DFT results

We ran GGA-PBEsol on a neutral La<sub>Rh</sub> center (site 2 of 3) in tetragonal La<sub>2</sub>Rh<sub>4</sub>AgSb<sub>3</sub> (P-4m2) (30-atom supercell) (remark: doubtful: the average over energy may be far from the value at the Fermi level itself, and can even change the other way) and found that its density of states within about 0.4 eV of the Fermi level is 0.556 states/eV per atom.